crystal, space group, case, functional, calculated widest DOS gap near the Fermi level EF [eV], calculated HOMO-LUMO gap [eV]
rhombohedral Ba3 La4 O9, "R3, rhombohedral", "bromine-for-oxygen substitution (BrO) (site 3 of 3), 1 in 18", HSE06, 3.859, 0.000
monoclinic Cu1 Ga1 O8 W2, "C2/c, monoclinic", -, HSE06, 2.111, 2.111